When HCO adsorbed on Mo(110) precovered with 8.9 Cl per nm² (1.12 nm² cell) is calculated with r²SCAN+rVV10//rev-vdW-DF2 (remark: the same calculation in rev-vdW-DF2 missed its lab check on clean surfaces), the ΔE_f (vs. CH₄(g), H₂O(g), H₂(g)) is 1.75 eV and the coverage-induced change in adsorption energy from the clean surface (positive if weaker) is 1.50 eV.

We ran r²SCAN on self-trapped holes (a peroxide at charge +2) in amorphous Ga2O3 (on atoms within a few Å of an O site at the top of the valence band, originally bonded to Ga at 1.81 Å, Ga at 1.90 Å, Ga at 1.94 Å, Fermi level at the conduction band minimum, against the perfect film) (remark: a learned potential made the glass; not checked against measurements, and a related check on crystals missed; a single hole may be bound too weakly; one site in one model; includes a lasting rearrangement of the glass) and found that its formation energy in charge state +1 is 2.50 eV.